Computed values

Compound, Space group, System, Method, Remark, Result
gas-phase dissociative electron attachment e⁻ + Si(vinyl)F2 → Si(vinyl)F⁻ + F, -, -, PBE0-D3(BJ)//ωB97X-D3(BJ), not checked against measurements, "Eth (thermochemical, 0 K) 4.16 eV"
"near-interfacial V_O defect with one S atom added, a-Al2O3 on a-InGaZnO4", -, 0.4 Å into the amorphous Al2O3 from interface 2, r2SCAN, one site in one model; one charge is only metastable; a nearby site is lower; a lower state of another sort isn't counted; includes a wider rearrangement of the stack; the same calculation in HSE06 missed its lab check, +2/+1 CTL referenced to the VBM of amorphous InGaZnO4 2.83 eV
the gas-phase reaction NiCp2 → NiCp + Cp, -, -, ωB97M-V//PBE0-D3(BJ), "not checked against measurements; unsure, as CCSD(T) disagrees", ΔH_298K of reaction 333.9 kJ/mol
gas-phase reaction MoOCl4 + B(OH)(OSiH3)2 → MoO(OB(OSiH3)2)Cl3 + HCl, -, second reactant: a molecular model of boron's hydroxyl; surface modeled: silica, transition-state theory with Eckart tunneling on ωB97M-V//ωB97X-D3(BJ), not checked against measurements, high-pressure-limit log₁₀(reaction efficiency per collision) at 100 °C -9.2; high-pressure-limit log₁₀(reaction efficiency per collision) at 200 °C -8.6; high-pressure-limit log₁₀(reaction efficiency per collision) at 300 °C -8.1; high-pressure-limit log₁₀(reaction efficiency per collision) at 400 °C -7.8
"aqueous oxidation of the Si-Ge bond of SiH-Ge at a corner of a ten-atom cage cut from silicon and capped with H, as on a (111) face, with Si elsewhere (a cluster model of SiGe) by H2O2", -, "3 further explicit waters, etchant at 1 mol/L, an alternative to the lowest path found, one-step oxidation", ωB97M-V/C-PCM//B3LYP-D4, this method missed its lab check; ωB97M-V's barriers for Ge and SiGe are far above those from measured etch rates, maximum Gibbs energy rise from the reactants or any minimum to a later transition state at 25 °C 152.7 kJ/mol
amorphous indium-zinc oxide (1:1 In:Zn), -, "In atom (bonded to 5 O; to 6 O without the defect; 2.69 Å from the defect) at an O vacancy (charge 0; the missing O was bonded to 3 In; nearest metals In at 1.8 Å, In at 1.9 Å, In at 2.7 Å, Zn at 3.0 Å and Zn at 3.3 Å)", HSE06 on r2SCAN geometries, "such values missed their lab check, which had only other elements; a learned potential made the glass", ¹¹⁵In quadrupole coupling C_Q (eQV_zz/h) 179 MHz
bixbyite In2O3, Ia-3, "Al on In's site, charge +1, spin 1/2, on the In site with 6 O at a mean 2.19 Å, about C2 symmetry, nucleus: In with 6 O at 2.16 to 2.33 Å, 2.33 Å from the atom with the most spin, mean of 2 alike", HSE06, the isotropic part lacks core polarization, smallest-magnitude principal value of the ¹¹⁵In hyperfine tensor -35.8 MHz; indium-115 hyperfine tensor eigenvalue with the second-largest absolute value -36.3 MHz; ¹¹⁵In hyperfine A-tensor eigenvalue with the largest absolute value -40.5 MHz
product complex for the gas-phase ligand-exchange reaction Pt(CH2CHCH2)2 + Al(CH3)3 → Pt(CH2CHCH2)(CH3) + Al(CH2CHCH2)(CH3)2, -, singlet, r2SCAN-D4//ωB97X-D3(BJ), not checked against measurements, enthalpy relative to the separated reactants at 298 K -67.4 kJ/mol